Simulation summary

When the trigonal Ag₂CrO₂(10-10) surface in P-3m1 (5.0-Å-thick slab) is calculated with r2SCAN+SOC, the net magnetization is 0.53 μ_B/atom.

We ran PET-OMAD-S (machine-learned potential) on hexagonal LiBC in P-6m2 and found that its shear modulus (VRH average) is 116.4 GPa, its Young's modulus (Voigt–Reuss–Hill average) is 277.0 GPa, its elastic stiffness constant C11 is 574.4 GPa, its elastic stiffness constant C12 is 127.6 GPa, its elastic stiffness constant C13 is -7.09 GPa and its elastic stiffness constant C33 is 198.1 GPa.

We ran TPSS on Mg2NbN3 in C2/c and found that its orientationally averaged effective hole mass (harmonic average) is 0.634 mₑ.

We ran BEEF-vdW on the monoclinic SrN(001) surface in C2/m (19.9-Å-thick slab) and found that its mean density of states in a window of roughly ±0.2 eV centred on EF is 0.630 states/eV per atom.

We ran TASK on neutral Hᵢ in trigonal MgCdSSe in P3m1 (48-atom supercell) and found that its total magnetic moment per cell is 1 μB and its max. atomic spin moment ms is 0.173 μB.

We ran SCAN on neutral V(Te) (site 1 of 9) in trigonal BiSb₅Te₉ in P3m1 (45-atom cell, μi = μi(pure element)) (remark: doubtful: it includes the strain energy of another functional's geometry) and found that its defect formation energy is 1.42 eV.

We ran HSEsol on MgZrRhNi in F-43m and found that its mean density of states in a window of roughly ±0.4 eV centred on EF is 0.534 states/eV per atom.

When the cubic Cs₂TlMnCl₆(110) surface in Fm-3m (14.9-Å-thick slab) is calculated with LDA, the net magnetization is 0.40 μ_B/atom.

We ran HSE12s on the (100) surface of Ta4Ru in I4/m (10.8 Å film) and found that its calculated energy band gap is 0.00 eV.

When a sheet of BiSbTe3 is calculated with PBEsol+D3, the electron effective mass is 0.09 mₑ.

We ran r²SCAN on CaNiPt3O8 in R-3m and found that its max. atomic spin moment ms is 1.700 μB.

We ran SevenNet-0 (machine-learned potential) on neutral V(Zn) (site 3 of 4) in monoclinic Sr₃Zn₁₁ in C2/m (Sr-rich limit, 28-atom supercell) and found that its defect formation energy is 0.28 eV.

When Ru(Ir) in rhombohedral IrCoNi₂Al₄ in R-3m (sublattice concentration 1/4) is calculated with r²SCAN, the length of lattice vector a is 4.108 Å, the c-axis length is 20.12 Å, the mean distance between the dopant and its 14 nearest neighbours is 2.687 Å and the volume change per atom is -0.254 %.

When orthorhombic Sn₂GeSiO₈ in Imm2 is calculated with GGA-PBEsol, the S-wave velocity of the polycrystalline material is 3.970 km/s and the elastic Debye temperature θD is 604.4 K.

We ran r²SCAN on Te(S) in hexagonal Hf₂S in P6₃/mmc (sublattice concentration 1/8) and found that its energy of substitution is 2.86 eV.

We ran HSEsol on Na2ZnSnS4 in I-42m and found that its calculated energy band gap is 2.53 eV. When Na2ZnSnS4 (tetragonal, I-4) is measured, the band gap is 3.1 eV.